crystal & space group & case & theory & remark & result \\
\hline
Zr3Ni4Ge4 & Immm & +3% shear deformation between [100] and [010] & SCAN+rVV10 & - & density of states within about 0.4 eV of the Fermi level 0.403 states/eV per atom \\
Ca2MgAg4Al3 & P-4m2 & - & HSE06 & - & density of states within about 0.2 eV of the Fermi level 0.404 states/eV per atom \\
PdAgCuO4 & Imma & +1% biaxial strain in the (001) plane, other dimensions held & r2SCAN & - & calculated band gap 0.00 eV \\
SnGe4S3Te2 & I4mm & - & HSE06 & - & calculated band gap 0.38 eV \\
Co6PdPt3Ni4 & P1 & - & PBEsol & - & volume 11.8 Å³ per atom \\
Ta2VPd9 & P4/mmm & - & PBEsol & - & formation energy -0.36 eV per atom \\
Pt2AsN3 & P21 & - & HSE06 & - & calculated smallest direct gap 0.977 eV \\
infinite-layer SrCuO2 & P4/mmm & at 4 GPa & OFR2 & - & density of states within about 0.2 eV of the Fermi level 0.173 states/eV per atom; mean Fermi velocity 6.911 10⁵ m/s \\
B4NP2As & P3m1 & at 7.5 GPa & LDA & doubtful: the gap is so narrow that the bands may be crossed or inverted & calculated smallest direct gap 0.049 eV \\
Li2PbSnS2Se2 & P2 & P2-type order, 44% pairs of dissimilar atoms & LDA & doubtful: it includes the strain energy of another functional's geometry & energy relative to the C2 order 3.094 meV/atom \\
face-centered cubic Rh & - & (110) plane strained biaxially by -2% & SevenNet-0 (machine-learned potential) & - & energy relative to the unstrained cell 11.98 meV/atom; mean in-plane stress, positive in tension -6.788 GPa \\
Ge4SSeTe2 & I-42m & - & LDA & - & formation energy 0.15 eV per atom \\
TiAu2 & I4/mmm & -0.75% biaxial strain in the (110) plane & SOGGA & - & density of states within about 0.2 eV of the Fermi level 0.614 states/eV per atom; mean Fermi velocity 1.935 10⁵ m/s; spin polarisation near the Fermi level 24.84 %; largest spin moment on one atom 0.190 μB; energy relative to the unstrained cell 2.552 meV/atom; mean in-plane stress, positive in tension -3.211 GPa \\
Ca2Ti2S3O3 & Fmm2 & - & GW (G0W0@r2SCAN) & - & calculated band gap 1.84 eV \\
Mn3PtPdNi7 & Pmmm & at 3 GPa & SOGGA & - & volume 11.4 Å³ per atom \\
rutile PbO2 & - & +3% shear deformation between [001] and [110] & r2SCAN & - & mean distance to the nearest neighbour 2.166 Å; shortest distance from O to its first shell of neighbours 2.161 Å; longest distance from O to its first shell of neighbours 2.205 Å \\
Zn2GeSiN4 & I-4 & - & r2SCAN & - & volume 10.8 Å³ per atom \\
ScO2 & C2/m & (001) plane strained biaxially by -2.4% & PBEsol & - & mean in-plane stress, positive in tension -8.269 GPa \\
TiSi & Cmmm & - & PBEsol & - & transverse speed of sound in a polycrystal 3.570 km/s; elastic Debye temperature 492.3 K \\
Zr2I4BrCl & Pm & at 6 GPa & LDA & - & density of states within about 0.2 eV of the Fermi level 0.368 states/eV per atom \\
Eu3SnZnTe5 & R3m & biaxially strained by +3% in the (0001) plane, cell otherwise fixed & r2SCAN & - & net magnetic moment 2.10 μB per atom \\
Ba3Pb2Ge2 & Immm & - & PET-OMat-S (machine-learned potential) & - & volume 37.0 Å³ per atom \\
SrC2 & P-1 & on the lattice of CaC2 & HSE06@PBE & - & calculated band gap 2.19 eV \\
WMoGeSi3 & P4mm & +1.5% biaxial strain in the (001) plane & PBEsol & - & density of states within about 0.2 eV of the Fermi level 0.099 states/eV per atom; energy relative to the unstrained cell 9.084 meV/atom; mean in-plane stress, positive in tension 6.979 GPa \\
Ca3Ta2O3Se4 & P63 & with the lattice vectors of Ca3Ta2O3S4 & vdW-DF-cx & - & calculated band gap 0.00 eV \\
YSc2In2N5 & I4/mmm & - & PET-OMat-S (machine-learned potential) & - & volume 12.9 Å³ per atom \\
Sc4WMn5 & P4/mmm & - & PBEsol & - & lowest optical phonon at the zone centre (negative if imaginary) 55.93 cm⁻¹ \\
Pb4Se3Te & R3m & - & HSE06 & - & calculated band gap 1.16 eV \\
CuMg3O4 & R-3m & - & r2SCAN & - & net magnetic moment 0.12 μB per atom \\
Ti4NbN4 & I4/m & - & rev-vdW-DF2 & - & calculated band gap 0.00 eV \\
Cu7Pd2 & P-31m & - & optPBE-vdW & - & density of states within about 0.2 eV of the Fermi level 0.352 states/eV per atom \\
Au3InSnBi & R3 & - & r2SCAN & - & volume 23.4 Å³ per atom \\